DFT results

| Compound | Method | log₁₀ of the free-hole density nh in cm⁻³ | Supersaturation Δμ [eV] |
|---|---|---|---|
| WS2, doped with 10^20.7 cm⁻³ Nb, grown at 1100 °C with anion share 0.7 | r2SCAN | 20.70 | -0.0880 |